According to OFR2, ZrNbInC [#164] has a volume of 16.8 Å^3/atom.
At the DFT (r2SCAN) level, MoPd4Ag [Pmmm] shows a volume of 15.3 Å^3/atom.
At the DFT (r2SCAN) level, Rb2NaLaF6 [#87] shows a volume of 18.6 Å^3/atom.
According to PET-OMat-S (machine-learned potential), Ti3C [#62] has a volume of 13.3 Å^3/atom.
At the WC level, VNi2Si2 [I4/mmm] shows a volume of 12.3 Å^3/atom.
According to DFT (LDA), CoPd [#123] has a volume of 12.3 Å^3/atom.
According to PET-MAD-S 1.6 (machine-learned potential), WNi5Al4 [#123] (under biaxial strain of +3% in the (001) plane) has a volume of 12.2 Å^3/atom.
At the DFT (r2SCAN) level, ScMn2B6 [#71] (ferromagnetic (110) planes stacked antiferromagnetically) shows a volume of 8.7 Å^3/atom.